orthorhombic SnHgLa4AgMg (Pmmm) | PET-OMAD-S (machine-learned potential) (remark: doubtful: it relaxed to a cell whose proportions differ from the given one's by over 8%) | Hill-averaged shear modulus G_H: 14.95 GPa | polycrystalline Young's modulus (Hill): 40.54 GPa | frequency of the highest optical mode at Γ in the computed cell: 193.9 cm-1 | Voigt-Reuss-Hill Poisson ratio ν_VRH: 0.356 | isotropic aggregate V_P: 3.004 km/s | v_t (polycrystal): 1.422 km/s
tetragonal Al2Ni2PtCo (P4mm), (110) slab, t_film = 8.0 Å | SOGGA | density of states within about 0.2 eV of the Fermi energy: 0.790 states/eV per atom | spin polarisation of the electronic states near the Fermi level: -29.59 % | maximum spin magnetic moment on a single atom: 1.288 Bohr magnetons
CaWO4 (I41/a), Fe substituting for W, 12.5% Fe | DFT (r2SCAN) | net spin magnetization integrated over the cell: 2 Bohr magnetons | maximum spin magnetic moment on a single atom: 1.361 Bohr magnetons
palmierite-type V2Sr3O8, Ir-for-Sr substitution (Ir(Sr)) (10-fold site), substituted fraction x = 1/6 | DFT-PBEsol (remark: doubtful: differences from other cells or methods may come from unequal k-meshes, smearings or other settings) | maximum spin magnetic moment on a single atom: 1.728 Bohr magnetons
orthorhombic ordered Cu2HgSn0.5Ge0.5S4 (Amm2) | DFT (LDA) (remark: doubtful: it includes the strain energy of another functional's geometry) | ΔE_mix vs. I-42m Cu2HgSnS4 and I-42m Cu2HgGeS4: 4.223 meV atom⁻¹
tetragonal CuPd2Sc (I4/mmm), (100) slab, t_film = 4.0 Å | DFT (r2SCAN) | electron work function: 3.98 eV
trigonal GaHgTlF6 (P312) | hybrid DFT (HSE06) | formation energy from the elements: -2.18 eV per atom
tetragonal AlMn2Si (I4/mmm) | AM05 | magnetization M: 1.05 Bohr magnetons per atom